First-principles data

At the GFN1-xTB (tight binding) level, In6P5As (P3m1) shows a Voigt–Reuss–Hill shear modulus of 23.06 GPa, an E_VRH of 61.88 GPa, an elastic stiffness coefficient c11 of 97.50 GPa, an elastic stiffness coefficient c12 of 51.31 GPa, an elastic stiffness coefficient c13 of 42.28 GPa and an elastic stiffness coefficient c33 of 120.6 GPa.

According to MACE-MPA-0 (machine-learned potential), Sc2Hf3C4P (R3m) has a Voigt–Reuss–Hill shear modulus of 116.8 GPa, an E_VRH of 288.7 GPa, an elastic stiffness coefficient c11 of 341.8 GPa, an elastic stiffness coefficient c12 of 103.7 GPa, an elastic stiffness coefficient c13 of 111.7 GPa and an elastic stiffness coefficient c33 of 302.7 GPa.

At the PET-OMAD-S (machine-learned potential) level, the scandium yttrium nitride Sc7YN8 (Cmmm) shows a Voigt–Reuss–Hill shear modulus of 156.3 GPa and an E_VRH of 370.2 GPa.

According to PET-OMat-S (machine-learned potential), the zirconium silver carbide Zr2AgC (P63/mmc) has a Voigt–Reuss–Hill shear modulus of 44.77 GPa, an E_VRH of 118.2 GPa, an elastic stiffness coefficient c11 of 196.8 GPa, an elastic stiffness coefficient c12 of 75.99 GPa, an elastic stiffness coefficient c13 of 71.24 GPa and an elastic stiffness coefficient c33 of 162.9 GPa.

According to DFT (PBE), the sodium thallium fluoride NaTlF4 (R-3m) has a Voigt–Reuss–Hill shear modulus of 24.74 GPa, an E_VRH of 65.57 GPa, an elastic stiffness coefficient c11 of 100.9 GPa, an elastic stiffness coefficient c12 of 58.03 GPa and an elastic stiffness coefficient c13 of 40.58 GPa.

According to PET-OMat-S (machine-learned potential), cubic Rb2S has a Voigt–Reuss–Hill shear modulus of 7.11 GPa, an E_VRH of 18.52 GPa, an elastic stiffness coefficient c11 of 29.11 GPa, an elastic stiffness coefficient c12 of 8.80 GPa and an elastic stiffness coefficient c44 of 5.59 GPa.

At the r²SCAN+SOC level, Si3As4 (P-43m) shows a Voigt–Reuss–Hill shear modulus of 46.61 GPa, an E_VRH of 113.4 GPa, an elastic stiffness coefficient c11 of 111.6 GPa, an elastic stiffness coefficient c12 of 44.12 GPa and an elastic stiffness coefficient c44 of 57.87 GPa.

According to DFT (PBE), rock-salt RbH has a Voigt–Reuss–Hill shear modulus of 8.28 GPa, an E_VRH of 19.80 GPa, an elastic stiffness coefficient c11 of 24.11 GPa, an elastic stiffness coefficient c12 of 4.23 GPa and an elastic stiffness coefficient c44 of 7.32 GPa.

At the PET-OMAD-S (machine-learned potential) level, MgO (Pm-3n) shows a Voigt–Reuss–Hill shear modulus of 31.19 GPa, an E_VRH of 84.47 GPa and an energy relative to the rock-salt phase of 200.2 meV atom⁻¹. Experimentally, MgO (cubic, Fm-3m) has a Young's modulus of 320 GPa. Experimentally, MgO (periclase, Fm-3m) has a shear modulus of 129.4 GPa (298 K, Voigt-Reuss-Hill average).

According to DFT (PBE), B3 ZnO has a Voigt–Reuss–Hill shear modulus of 40.01 GPa, an E_VRH of 108.7 GPa, an elastic stiffness coefficient c11 of 154.4 GPa, an elastic stiffness coefficient c12 of 115.1 GPa and an elastic stiffness coefficient c44 of 64.11 GPa. When ZnO (P63mc) is measured, the Young's modulus is 127 GPa (ceramic, 298 K, extrapolated to zero porosity). When ZnO (wurtzite, P63mc) is measured, the shear modulus is 45 GPa.

According to MACE-MPA-0 (machine-learned potential), MgSiAs2 (R-3m) has a Voigt–Reuss–Hill shear modulus of 38.93 GPa, an E_VRH of 99.34 GPa, an elastic stiffness coefficient c11 of 130.2 GPa, an elastic stiffness coefficient c12 of 48.30 GPa, an elastic stiffness coefficient c13 of 47.63 GPa and an elastic stiffness coefficient c33 of 118.0 GPa.

At the PET-MAD-S 1.6 (machine-learned potential) level, NbAs2 (Pa-3) (remark: doubtful: the cell is unstable against strain in DFT) shows a Voigt–Reuss–Hill shear modulus of 6.16 GPa and an E_VRH of 18.15 GPa.

According to vdW-DF-cx, YPbPTe (P4/mmm) has a Voigt–Reuss–Hill shear modulus of 36.22 GPa, an E_VRH of 91.39 GPa, an elastic stiffness coefficient c11 of 119.2 GPa, an elastic stiffness coefficient c12 of 63.54 GPa, an elastic stiffness coefficient c13 of 11.99 GPa and an elastic stiffness coefficient c33 of 161.7 GPa.

According to DFT (PBE), the lithium sodium tantalum oxide LiNaTa2O6 (P4/mmm) has a Voigt–Reuss–Hill shear modulus of 106.5 GPa, an E_VRH of 270.5 GPa, an elastic stiffness coefficient c11 of 445.2 GPa, an elastic stiffness coefficient c12 of 72.34 GPa and an elastic stiffness coefficient c13 of 71.39 GPa.

According to SevenNet-l3i5 (machine-learned potential), the magnesium cadmium zinc oxide Mg2CdZnO4 (P4mm) has a Voigt–Reuss–Hill shear modulus of 46.73 GPa, an E_VRH of 125.1 GPa, an elastic stiffness coefficient c11 of 256.3 GPa, an elastic stiffness coefficient c12 of 90.40 GPa, an elastic stiffness coefficient c13 of 116.5 GPa and an elastic stiffness coefficient c33 of 116.4 GPa.

According to AM05, the lithium aluminum sulfide LiAl5S8 (F-43m) has a Voigt–Reuss–Hill shear modulus of 39.31 GPa, an E_VRH of 100.9 GPa, an elastic stiffness coefficient c11 of 107.5 GPa, an elastic stiffness coefficient c12 of 62.41 GPa and an elastic stiffness coefficient c44 of 57.05 GPa.

According to SevenNet-0 (machine-learned potential), MgCdZn2Se4 (Cm) has a Voigt–Reuss–Hill shear modulus of 18.02 GPa, an E_VRH of 48.28 GPa, a Poisson's ratio (Hill) of 0.339, a longitudinal acoustic velocity (polycrystalline average) of 3.987 km/s, a shear sound speed (polycrystalline) of 1.967 km/s and a θD from elastic constants of 222.0 K.

According to PET-OMat-S (machine-learned potential), the iridium palladium nickel silicide IrPdNi2Si4 (Pm) has a Voigt–Reuss–Hill shear modulus of 72.86 GPa and an E_VRH of 191.2 GPa.

At the DFT (r2SCAN) level, Si7Ge (P-43m) (on the lattice of SnSi7) shows a Voigt–Reuss–Hill shear modulus of 63.47 GPa, an E_VRH of 146.8 GPa, an elastic stiffness coefficient c11 of 138.7 GPa, an elastic stiffness coefficient c12 of 37.34 GPa and an elastic stiffness coefficient c44 of 73.80 GPa.

At the PET-OMat-S (machine-learned potential) level, CSi3 (P-4m2) shows a Voigt–Reuss–Hill shear modulus of 75.67 GPa, an E_VRH of 188.6 GPa, an elastic stiffness coefficient c11 of 202.3 GPa, an elastic stiffness coefficient c12 of 58.82 GPa, an elastic stiffness coefficient c13 of 96.11 GPa and an elastic stiffness coefficient c33 of 216.1 GPa.

At the rigid-ion Morse (force field) level, Zn2TiGeO6 (R3) shows a Voigt–Reuss–Hill shear modulus of 79.89 GPa, an E_VRH of 208.5 GPa, an elastic stiffness coefficient c11 of 356.8 GPa, an elastic stiffness coefficient c12 of 139.9 GPa, an elastic stiffness coefficient c13 of 82.92 GPa and an elastic stiffness coefficient c33 of 294.7 GPa.

At the DFT (PBE) level, the lithium cadmium chloride Li6CdCl8 (Fm-3m) shows a Voigt–Reuss–Hill shear modulus of 15.59 GPa, an E_VRH of 39.39 GPa, an elastic stiffness coefficient c11 of 42.03 GPa, an elastic stiffness coefficient c12 of 20.63 GPa and an elastic stiffness coefficient c44 of 20.06 GPa.

According to PET-OMat-S (machine-learned potential), TaTiN2 (P-6) has a Voigt–Reuss–Hill shear modulus of 152.3 GPa, an E_VRH of 381.5 GPa, an elastic stiffness coefficient c11 of 440.1 GPa, an elastic stiffness coefficient c12 of 178.1 GPa, an elastic stiffness coefficient c13 of 125.9 GPa and an elastic stiffness coefficient c33 of 577.6 GPa.

At the PET-OMAD-S (machine-learned potential) level, LiAgIn2S4 (I-4) (on the lattice of LiAgIn2Se4) shows a Voigt–Reuss–Hill shear modulus of 17.92 GPa, an E_VRH of 42.88 GPa, an elastic stiffness coefficient c11 of 37.65 GPa, an elastic stiffness coefficient c12 of 12.92 GPa, an elastic stiffness coefficient c13 of 16.93 GPa and an elastic stiffness coefficient c33 of 44.78 GPa.